First-principles data

Task: estimate the RPBE at r2SCAN's lattice result for O on As's site next to O on As's site in zinc-blende AlAs (F-43m) (charge +2, C2v symmetry) (remark: further local modes may be missing).
Answer: average distance between the other of the two defect O atoms and its 3 neighbouring Al atoms in a supercell of 64 lattice sites sampled at a single k-point 1.935 Å and interatomic distance d_O–Al averaged over 3 Al atoms adjacent to one member of the defect's O pair (single-k-point calculation, 64-site supercell) 1.935 Å